orthorhombic Hg3 Mg1 Te4 in Pmn21, #31 by r2SCAN+rVV10 => mean Bader charge (Mg) 1.59 e, mean Bader charge (Hg) 0.19 e, mean Bader charge (Te) -0.54 e
hexagonal C1 Mg1 Sc2 in P63/mmc, #194 by r²SCAN => mean Bader charge (Sc) 1.49 e, mean Bader charge (Mg) -0.68 e, mean Bader charge (C) -2.31 e
rhombohedral C3 O1 S3 Sc8 in R-3m, #166 by r²SCAN => mean Bader charge (Sc) 1.65 e, mean Bader charge (C) -2.37 e, mean Bader charge (O) -1.51 e, mean Bader charge (S) -1.51 e
monoclinic Ge2 Mg1 Mn1 O6 in P21/c, #14 by r2SCAN+U => mean Bader charge (Mg) 1.77 e, mean Bader charge (Mn) 1.57 e, mean Bader charge (Ge) 2.46 e, mean Bader charge (O) -1.38 e
trigonal Mo1 Nb1 W1 in P3m1, #156 by r²SCAN => mean Bader charge (Nb) 0.61 e, mean Bader charge (W) -0.46 e, mean Bader charge (Mo) -0.15 e
tetragonal Ag4 Sn1 Zn2 in I4/mmm, #139 by r²SCAN => mean Bader charge (Ag) -0.19 e, mean Bader charge (Zn) 0.21 e, mean Bader charge (Sn) 0.35 e
tetragonal K5 Na1 O2 Se1 in P4/mmm, #123 by r2SCAN+rVV10 => mean Bader charge (K) 0.77 e, mean Bader charge (Na) 0.79 e, mean Bader charge (O) -1.55 e, mean Bader charge (Se) -1.52 e
tetragonal Al4 Nb1 Ti5 in P4/mmm, #123 by r²SCAN => mean Bader charge (Ti) 0.79 e, mean Bader charge (Nb) -0.76 e, mean Bader charge (Al) -0.80 e
hexagonal C1 Ge3 Lu5 in P63/mcm, #193 by r²SCAN => mean Bader charge (Lu) 1.59 e, mean Bader charge (Ge) -1.94 e, mean Bader charge (C) -2.12 e
V3Fe4Ga in R-3m by r²SCAN => mean Bader charge (V) 0.85 e, mean Bader charge (Fe) -0.56 e, mean Bader charge (Ga) -0.30 e
orthorhombic Cu1 Gd1 Rb1 Te3 in Cmcm, #63 by r2SCAN+rVV10 => mean Bader charge (Rb) 0.79 e, mean Bader charge (Gd) 1.70 e, mean Bader charge (Cu) 0.19 e, mean Bader charge (Te) -0.89 e
Ag5Bi2F12 in C2/m by r²SCAN => mean Bader charge (Ag) 0.84 e, mean Bader charge (Bi) 2.29 e, mean Bader charge (F) -0.73 e
NbIrAuZn in P4mm by r²SCAN => mean Bader charge (Nb) 1.24 e, mean Bader charge (Ir) -1.01 e, mean Bader charge (Au) -0.75 e, mean Bader charge (Zn) 0.53 e
NbOCl3 in P-421m by r2SCAN+rVV10 => mean Bader charge (Nb) 2.60 e, mean Bader charge (O) -1.06 e, mean Bader charge (Cl) -0.51 e
wolframite-type ScNbO4 in P2/c by r²SCAN => mean Bader charge (Sc) 2.16 e, mean Bader charge (Nb) 2.88 e, mean Bader charge (O) -1.26 e
tetragonal Ba1 Sn1 in I41/amd, #141 by r²SCAN => mean Bader charge (Ba) 1.19 e, mean Bader charge (Sn) -1.19 e